Calculated properties

Within ωB97M-V//r2SCAN+rVV10, tetrakis(dimethylamido)hafnium adsorbed on a full inhibitor layer of benzotriazole (bound by benzotriazole + NH2* → C6H4N3* + NH3; 3.4 per nm²), less one molecule per cell, on a-Si3N4 with 4.3 NH2/nm² and 4.3 NH/nm² (1.16 nm² surface unit cell) (remark: not checked against measurements; one patch of a glass that a learned potential made; the slab has a lower form) is found to have a molecular adsorption energy (negative if bound) of -1.25 eV.